With r²SCAN+D3(BJ)-ATM, we obtain for Ce replacing Ti in ramsdellite-type TiO₂ (site fraction 1/8) a substitutional energy of 0.37 eV. Calculations on the (110) surface of TiV₂Ir [#40] (9.8 Å thick film) with DFT-HSE06 yield a density of states within about 0.2 eV of the Fermi energy of 0.648 states/eV per atom. Calculations on TiPt₂Se₃Te₃ [#156] with r²SCAN+rVV10 yield a density of states within about 0.4 eV of the Fermi energy of 0.389 states/eV per atom, a spin polarization near the Fermi level of 37.36 % and a maximum atom-resolved spin moment of 0.366 μB. Calculations on the (001) surface of Mg₄YAg [#51] (22.9 Å thick film) with DFT-HSE06 yield a calculated energy band gap of 0.00 eV. Calculations on Hf replacing Sn in stannite Cu₂CdSnSe₄ (site fraction 1/4) with SCAN+rVV10 (remark: doubtful: it includes the strain energy of another functional's geometry) yield a substitutional energy of -2.17 eV. With GAM, we obtain for P substituting for Se in CdInAlSe4 [I-4] (1 in 20) (remark: doubtful: it includes the strain energy of another functional's geometry) a substitutional energy of 1.86 eV. Calculations on the (010) surface of V₅Ru₆Si [#65] (12.7 Å thick film) with N12 (remark: doubtful: it includes the strain energy of another functional's geometry) yield a surface energy γ of 2.80 J/m2. With DFT-PBEsol, we obtain for a neutral Rh monovacancy (next to 8 Ir and 4 Rh) in Ir₅Rh₃ [#65] (supercell of 32 atoms) a density of states within about 0.4 eV of the Fermi energy of 1.064 states/eV per atom.